DFT results

DD-RSH-CAM predicts that interstitial Ti in zinc-blende InSb in F-43m (remark: this charge state isn't settled) has a nearest-neighbor Ti-Sb distance (charge state +2) of 2.86 Å.